Computed values

formula & case & theory & remark & avg. NN bond length at the Hf atom [Å] & minimum nearest-neighbour distance of Hf [Å] & maximum nearest-neighbour distance of Hf [Å] & distance of Hf from the ideal lattice position [Å] & mean NN distance dNN of the replaced atom (undoped host) [Å] \\
\hline
InGaZnO4 (space group R3m) with 6.25% Hf substitution on the Ga sublattice (7.7×10²⁰ cm⁻³) & crystal with Ga and Zn in separate layers, periodic array of neutral dopants, at the undoped r2SCAN lattice, site symmetry 3m & DFT-r2SCAN & not checked against measurements & 2.002 & 1.970 & 2.057 & 0.01 & 1.932 \\
β-Ga2O3 (C2/m) with Hf on 1.67% of the Ga sites (6.3×10²⁰ cm⁻³) & periodic array of neutral dopants, site beside 6 O, at the undoped r2SCAN lattice, site symmetry m & DFT-r2SCAN & not checked against measurements & 2.068 & 2.004 & 2.143 & 0.07 & 1.998 \\
SnO2 (P42/mnm) doped on the Sn site at an atomic ratio Hf/(Hf+Sn) of 6.25% (1.7×10²¹ cm⁻³) & periodic array of neutral dopants, at the undoped r2SCAN lattice, site symmetry mmm & DFT-r2SCAN & not checked against measurements & 2.070 & 2.069 & 2.071 & 0.00 & 2.064 \\